First-principles data

We ran DFT-PBEsol on Ga substituting for Ti in TiS2 (I41/amd) (1 in 8) and found that its lattice constant a is 6.822 Å, its c lattice constant is 9.638 Å, its mean dopant-site bond length (CN = 6) is 2.451 Å and its per-atom volume change ΔV/V0 is 0.891 %.